First-principles data

1. one CO molecule on free-standing nanoporous graphene (a C10 unit of two fused rings removed, 8 edge atoms each passivated by one H): transition-state theory on HSE06-D3(BJ) on r2SCAN+rVV10 geometries (remark: not checked against measurements; rough, by a factor of ten or more; no tunnelling) log10 of the through-sheet barrier-crossing rate (s⁻¹ per pore, from the gas phase at 1 bar, 25 °C) -0.1, log10 of the through-sheet barrier-crossing rate (s⁻¹ per pore, from the gas phase at 1 bar, 400 °C) 3.4